Relaxed structures from a DFT study of the aqueous cleavage of the Si-O bond of Si(OH)2-O in the ring Si(OH)2O(SiH2O) (a cluster model of strained SiO2) by F⁻ with NH4⁺; 3 further explicit waters, its parts already together

They can include metastable forms and fragments. Learned potentials proposed many of the starting structures.

The reactants' complex (1 F, 14 H, 1 N, 7 O and 2 Si atoms, singlet), relaxed in B3LYP-D4 in a continuum of water:
25
pbc="F F F"
O 0.36 -0.164 -1.296
Si 1.58 0.225 -0.319
O 2.288 -1.034 0.385
O 2.654 1.292 -1.044
Si 2.259 2.527 0.033
O 1.191 1.457 0.781
F -0.958 -2.204 -0.846
N -2.176 -1.122 1.271
O -1.613 1.647 1.091
O -1.707 1.676 -1.7
O 1.094 -3.375 0.233
H -0.187 -1.025 -1.151
H 1.892 -1.957 0.321
H 1.583 3.667 -0.608
H 3.381 2.931 0.896
H -3.188 -1.283 1.264
H -1.73 -1.595 0.437
H -1.985 -0.089 1.237
H -1.788 -1.511 2.136
H -1.774 1.776 0.128
H -0.635 1.663 1.151
H -1.366 2.483 -2.114
H -0.941 1.059 -1.68
H 0.261 -3.055 -0.213
H 1.506 -3.991 -0.392

The products' complex (1 F, 14 H, 1 N, 7 O and 2 Si atoms, singlet), relaxed in B3LYP-D4 in a continuum of water:
25
pbc="F F F"
O 1.12 -0.069 2.311
Si 0.807 0.757 0.939
O -0.557 0.402 0.212
O 2.123 0.594 -0.018
Si 2.753 -0.043 -1.391
O 1.571 -0.495 -2.443
F 0.826 2.338 1.338
N -0.851 1.33 -2.282
O -1.048 -0.755 3.765
O -0.416 -1.863 -1.244
O -2.686 -0.271 1.641
H 0.349 -0.309 2.892
H -0.537 -1.106 -0.607
H 3.551 0.991 -2.08
H 3.588 -1.204 -1.006
H -0.789 2.35 -2.354
H -0.815 1.017 -1.255
H -0.045 0.9 -2.759
H -1.719 1.013 -2.726
H -1.254 -0.128 4.476
H -1.744 -0.603 3.073
H 0.882 -1.125 -2.094
H -0.149 -2.619 -0.7
H -1.912 -0.019 1.056
H -3.045 -1.084 1.254

An intermediate (1 F, 14 H, 1 N, 7 O and 2 Si atoms, singlet), relaxed in B3LYP-D4 in a continuum of water:
25
pbc="F F F"
O -0.823 -0.411 0.816
Si -1.049 0.808 -0.293
O -2.55 1.018 -0.985
O 0.33 1.739 -0.765
Si 0.814 0.76 -2.031
O -0.462 -0.228 -1.752
F -1.412 1.909 0.927
N 0.546 0.656 2.993
O 1.806 2.603 1.381
O -1.054 -2.748 -2.352
O 0.001 -2.936 0.165
H 1.098 1.403 2.508
H -0.518 -1.3 0.506
H 0.795 1.462 -3.333
H 2.144 0.154 -1.798
H -0.087 1.082 3.678
H -0.009 0.145 2.264
H 1.178 0.009 3.477
H -2.654 0.53 -1.814
H 2.745 2.451 1.194
H 1.333 2.349 0.552
H -0.84 -1.781 -2.227
H -0.491 -3.043 -3.083
H -0.37 -3.048 -0.744
H -0.471 -3.581 0.714
